Simulation summary

r2SCAN+rVV10 predicts that In5BiSe (indium bismuth selenide) [P321, no. 150] has a total magnetic moment per atom of 0.00 μ_B/atom.

r2SCAN meta-GGA predicts that NbGe5 (niobium germanide) [P2, no. 3] has a total magnetic moment per atom of 0.00 μ_B/atom.

r2SCAN meta-GGA predicts that PtBa2SiO6 [P2_1, no. 4] has a total magnetic moment per atom of 0.00 μ_B/atom.

r2SCAN+U gives MgPdV2O6 (magnesium palladium vanadium oxide) [C2/m, no. 12] a total magnetic moment per atom of 0.00 μ_B/atom.

r2SCAN meta-GGA predicts that CaAg2HfO4 (calcium silver hafnium oxide) [P4_2/nnm, no. 134] has a total magnetic moment per atom of 0.00 μ_B/atom.

r2SCAN meta-GGA predicts that intermetallic Ni4PdPt [Pmm2, no. 25] has a total magnetic moment per atom of 0.68 μ_B/atom.

r2SCAN+rVV10 predicts that CrAlScFeTe6 [P2_1, no. 4] has a total magnetic moment per atom of 0.00 μ_B/atom.

r2SCAN+U gives Ho2CrO5 [C2/c] (remark: 4f moments left out) a total magnetic moment per atom of 0.25 μ_B/atom.

r2SCAN meta-GGA predicts that Ca3NbO5 (calcium niobium oxide) [Cmc2_1, no. 36] has a total magnetic moment per atom of 0.11 μ_B/atom.

r2SCAN+D4 predicts that SbSe [P-3m1, no. 164] has a total magnetic moment per atom of 0.00 μ_B/atom.

r2SCAN meta-GGA predicts that Mg2B5 (magnesium boride) [P6/m, no. 175] has a total magnetic moment per atom of 0.00 μ_B/atom.

r2SCAN+rVV10 gives AgBi2Te4 (silver bismuth telluride) [Pm, no. 6] a total magnetic moment per atom of 0.00 μ_B/atom.